Simulation summary

Zn2Cd5Hg2Te3Se6 in P1, temperature: 300, carriers: electrons, doping: 19 | AMSET in r2SCAN with spin-orbit coupling | mobility of electrons at 300 K by AMSET 671 cm²/(V s) | Seebeck coefficient with 10¹⁹ electrons per cm³ at 300 K by AMSET -61 μV/K | peak power factor with electrons at 300 K by AMSET 5.2 μW/(cm K²)
Sc19CsC14 in I4/m | r2SCAN | magnetic moment 0.06 μB/atom
Ca4H5(NH)(NH2) in Cm | r2SCAN | volume 11.8 Å³/atom
Sc2Sr3Si3O12 in Ia-3d | r2SCAN | volume 12.3 Å³/atom
sodalite-type Al6Ca4O13 | r2SCAN+rVV10 | electrons' distance to the next band at their edge 2.42 eV | holes' least distance to the next band, among the states near their edge 0.00 eV | distance from the holes' edge to the other spin's 0.00 eV | holes' distance to the next band at their edge 0.00 eV
CuPt4Ba (21-30) surface in P-6m2 | r2SCAN | surface energy 1.52 J/m2
CoMnAs2 in P-3m1 | r2SCAN | magnetic moment 1.07 μB/atom
Ir3O7 in P-1 | r2SCAN | bulk modulus 183 GPa